Calculated properties

According to r²SCAN ΔSCF on r²SCAN+rVV10 geometries, a C atom (in CHO2; bonded to H and 2 O) of the adsorbed product of the step OH* + HCOOH → O2CH* + H2O on hexagonal La2O3(0001) hydroxylated to 10.0 OH groups/nm² (coverage 0.83 per nm²) (remark: not checked against measurements; one of several forms of this termination; the surface is metastable, as it has a lower form; the product may have lower forms; a little less sure, as it converged slowly) has a ΔBE(C 1s) vs. C bonded to H and 2 O in HCOOH(g) of -3.17 eV and a final-state component of the C 1s core-level shift (CLS) vs. C bonded to H and 2 O in gas-phase HCOOH of -2.09 eV.
According to r²SCAN+rVV10//rev-vdW-DF2, the reaction Si3H8* → SiH3SiH2* + SiH3* on Si-terminated CoSi2(111) precovered with 0.7 iPr-dad per nm² (1.49 nm² cell, iPr-dad: 1,4-diisopropyl-1,4-diazabutadiene) (remark: not checked against measurements) has a reaction energy with each species adsorbed separately of -1.88 eV.
According to r²SCAN, a Zn-on-Cd substitution (ZnCd) in zincblende CdTe (F-43m, no. 216) (charge 0, atom: Cd with 4 Te at 2.84 to 2.85 Å, 4.6 Å from the defect) has a ground-state partial charge on cadmium from Bader analysis of 0.61 e and a Cd Bader charge variation ΔQ with respect to the perfect lattice of 0.00 e.
According to BEEF-vdW on rev-vdW-DF2 geometries, an ordered monolayer of the amine C4H11N (R-NH2 → RNH2*, R = butyl) on pristine (10-10) face of AlN (4.32 molecules per nm², 2 per cell) (remark: not checked against measurements; protons moved, so the layer isn't quite the equation's product) has a SAM formation energy per molecule vs the unfunctionalized surface and gas-phase precursor (negative if exothermic) of -2.46 eV.
At the BEEF-vdW on rev-vdW-DF2 geometries level, an ordered monolayer of the thiol C8H18S (R-SH → RS* + ½ H2, R = octyl) on tetragonal W2N of β-Mo2N type, bare (001) surface (remark: not checked against measurements; the uncoated surface has a lower, rebuilt form; a small difference, which magnifies errors) shows a grafting energy per additional molecule between grafting densities of 3.64 and 5.46 nm⁻² (negative = favourable) of -2.3 eV.
At the HSE level, a Co-on-Ti substitution (CoTi) in antiferrodistortive SrTiO3 (charge -1, spin 2, about C1 symmetry, nucleus: O with 1 Co at 1.85 Å, 1 Ti at 2.05 Å and 3 Sr at 2.64 to 2.78 Å, 1.85 Å from the atom with the most spin) (remark: the ground state is unsure; some of the distortion may be the host's own) shows a site-projected net spin of p character (PAW sphere) of 0.224 electrons.
At the r²SCAN level, Sb on Si's site near the interface of pseudomorphic Si0.75Ge0.25 on Si(001) (2.0 Å into the Si from interface 1, at a site bonded to 4 Si, Fermi level at the VBM of Si0.75Ge0.25, against rhombohedral Sb and Si) (remark: one site in one model; not checked against measurements) shows a formation energy of the +1 charge state of 0.60 eV.
At the PBEsol ΔSCF on r²SCAN+rVV10 geometries level, a surface Hf atom (bonded to 6 O, and to Cl of the adsorbate; 1.3 Å below the adsorbate-free surface's top heavy atom; one of 3 alike) beside reacted SOCl2 (split into ClOS (on Hf and O) and Cl (on Hf)) on clean monoclinic HfO2(-111) slab (coverage 0.76 per nm²) (remark: its lab check passed, but had no case like this; other products may be lower; less sure for a transition metal in a compound) shows a Hf 4f7/2 binding energy shift relative to the substrate peak of 0.11 eV.
According to r²SCAN, ZrN (Fm-3m) (in compression along [111], other stresses relaxed) has a transverse strain perpendicular to the loading direction and to [1-10] at 0.8% compressive strain of 0.2 %, a transverse strain perpendicular to the loading direction and to [1-10] at 2% compressive strain of 0.6 %, a transverse strain perpendicular to the loading direction and to [1-10] at 4% compressive strain of 1.2 %, a transverse strain perpendicular to the loading direction and to [1-10] at 6% compressive strain of 1.8 %, a transverse strain perpendicular to the loading direction and to [1-10] at 8% compressive strain of 2.4 % and a transverse strain perpendicular to the loading direction and to [1-10] at 10% compressive strain of 3.2 %.
According to r²SCAN ΔSCF on r²SCAN+rVV10 geometries, a surface O atom (bonded to 2 Si, and to Hf of the adsorbate; 0.5 Å below the adsorbate-free surface's top heavy atom) beside intact adsorbed Hf(OMe)4 on amorphous SiO2 surface at a coverage of 4.1 F atoms per nm² (coverage 0.69 per nm²) (remark: its lab check passed, but had no case like this; one small patch, and a learned potential made the glass; the surface is metastable, as it has a lower form; at best metastable, as a reacted form is lower) has an O 1s core-level binding energy (CLBE, from the surface's pre-adsorption vacuum level, aligned to one measured peak) of 538.52 eV, an O 1s binding energy shift relative to the substrate peak of -0.28 eV, a ΔBE_initial(O 1s) vs. substrate peak of 0.01 eV and a final-state contribution to the O 1s core-level shift relative to the substrate peak of -0.29 eV.
According to ωB97X-D3(BJ), gaseous Ir(CH2CHCH2)(C2H5)I(CO)3 has an electric dipole moment of 3.75 D.
At the GGA-PBEsol level, the band of the bend of OH bonded to Ga and W (the 3rd highest in wavenumber of 3 such; one mode per cell) at the reacting site after the step O-WF5* + H2O → O-WF4(OH)* + HF (earlier: WF6 binds at O-H and loses F as HF) on amorphous InGaZnO4 with 6.9 OH per nm² (1.2 nm² cell) (remark: not checked against measurements; one small patch, and a learned potential made the glass; the product may have lower forms; rough, from few k-points) shows an IR band intensity per simulation cell (sum over both field directions parallel to the surface) of 16 km/mol.
According to ωB97M-V//r²SCAN+rVV10, the ligand transfer F* + Hacac → acac* + HF, which hands acac to a top Hf atom (originally bonded to 6 F) on HfF4 surface with (-111) orientation (1.78 nm² cell) (remark: r2SCAN+rVV10 missed its lab check on barriers) has a barrier height measured from the adsorbed state of 0.91 eV, an energy of the transition state relative to the isolated reactants of -0.80 eV and a reverse activation barrier relative to the adsorbed products of 0.63 eV.
At the PBE0-D3(BJ) on r²SCAN+rVV10 geometries level, the reaction Mg-O + HCl → Mg-Cl + H-O of one molecule with one Mg-O bond in amorphous MgSiO3 (at one 2.1 Å bond picked as typical, with the attacked Mg bonded to 5 O, and the leaving O to 1 Si and 3 Mg at angles of 89°, 94° and 141° to the bond) (remark: a learned potential made the glass; the molecule falls apart with no barrier) shows a computed Γ-point band gap of the product supercell of 5.91 eV.
At the HSE level, a regular Hf atom (as a self-trapping site) near the interface of HfO2/nitrided SiO2 on Si(001) (3.3 Å into the amorphous HfO2 from interface 3, the second interface of SiO2 with HfO2, at a site bonded to 5 O) (remark: one site in one model; shallow levels aren't counted) shows a q for all E_F within the Si band gap of 0.00 e.
According to GGA-PBEsol, perovskite-phase BaZrO3 with 1 tungsten substituted for zirconium and 1 barium vacancy for every 8 formula units (lowest arrangement found, stress-free, space group R3m) (remark: not checked against measurements) has a frequency of the lowest optical mode at Γ in the 39-atom cell without LO-TO splitting of 60 1/cm and a highest optical phonon frequency at q = 0 (39-atom cell, no non-analytical correction) of 827 1/cm.
At the GGA-PBEsol level, a single F adatom on Au(111) (remark: the same calculation in r2SCAN+rVV10 missed its lab check on barriers) shows an E_a for hopping along the fast-diffusion direction of 0.078 eV.
At the transition-state theory on RPBE//r²SCAN+rVV10 level, the reaction O-GaEt2* + O3 → O-GaEt(CH2CH2-OOOH)* (oxidant's insertion; following O-H* + GaEt3 → O-GaEt2* + C2H6; the grafted Ga is bonded to one O and one OH of the surface) on hydroxylated β-Ga2O3(010), with 5.8 terminal OH and 5.8 bridging OH per nm² (1.37 nm² cell) (remark: not checked against measurements; a higher saddle may lie on the way; a lower path may exist; an electron probably moves on adsorption; its electronic state is in doubt; one determinant describes ozone poorly; the surface has already gained unpaired spins) shows a log10 of the rate constant in s⁻¹ from the adsorbed state at 100 °C of 3.6, a log10 of the rate constant in s⁻¹ from the adsorbed state at 200 °C of 5.5, a log10 of the rate constant in s⁻¹ from the adsorbed state at 300 °C of 6.7 and a log10 of the rate constant in s⁻¹ from the adsorbed state at 400 °C of 7.6.
According to r²SCAN, an In atom (bonded to 5 O and 1 H; to 5 O without the defect; 2.02 Å from the defect) at interstitial H (charge -1; as H on metal; nearest metals Zn at 1.6 Å, In at 2.0 Å, Zn at 2.4 Å, Zn at 2.7 Å and Zn at 3.1 Å) in amorphous In-Zn mixed oxide with a molar In-to-Zn ratio of 1:1 (remark: not checked against measurements; a learned potential made the glass; usually not the lowest form at this charge; includes a lasting rearrangement of the glass; without the cell's charged background, about 0.2 eV higher per unit of positive charge; with the core hole its sign may differ) has an initial-state In 1s core-level binding energy shift relative to the In average in the defect-free film of -0.20 eV and a ΔE_B(In 1s, initial state) with respect to the same site in the defect-free cell of -0.15 eV.
At the RPBE//rev-vdW-DF2 level, Si3H8 adsorbed on Si-terminated TaSi2(10-12) precovered with 11.8 Si per nm² (1.53 nm² cell) (remark: the same calculation in rev-vdW-DF2 missed its lab check on clean surfaces) shows an E_ads (negative if bound) of 0.45 eV.
At the r²SCAN+rVV10 level, the band of the bend of CH bonded to two C and Ir (mixed with the bend of CH bonded to two C and Pt; C-C stretch of CH bonded to two C and Pt; the highest in wavenumber of 6 such; one mode per cell) at the reacting site after the step Pt(MeCp)Me3 → Pt(MeCp)Me2* + Me* on bare Ir(111) surface (1.0 nm² cell) (remark: such values missed their lab check in r2SCAN+rVV10; other bonds also changed, which the equation doesn't show; the product may have lower forms) shows a vibrational frequency in the harmonic approximation of 1279 1/cm and a harmonic frequency with H replaced by D of 1184 1/cm.
At the RPBE//rev-vdW-DF2 level, Si2H6 adsorbed on Rh(211) precovered with 1.7 hfac per nm² (1.78 nm² cell, hfac: hexafluoroacetylacetonate) (remark: the same calculation in rev-vdW-DF2 missed its lab check on clean surfaces; an adsorbed state may be short-lived; only a state on top of the layer, and a chemisorbed one may have been missed; it may split as it lands; the layer has a lower arrangement that the search missed) shows an E_ads (negative if bound) of 0.22 eV.
At the HSE level, Ar at an interstitial site (Ar_{i}) in ordered ZnSe0.25S0.75 (P-43m, no. 215) (an ordered alloy) shows an Ar–Zn nearest-neighbour bond length for charge +2 of 2.66 Å and an Ar–Zn nearest-neighbour bond length for charge 0 of 2.43 Å.
According to r²SCAN, substitutional Rh on the Ti site in amorphous Ti47N33O20 (mean over sites) (remark: not checked against measurements; a learned potential made the glass; some hops don't start from their lowest state; sites were chosen for an easy hop of the host's atom) has an E_bind to an adjacent Ti vacancy (> 0 for attraction) of -0.26 eV and an activation energy offset from titanium self-diffusion by vacancy hopping (migration energy difference minus vacancy binding energy) of -0.21 eV.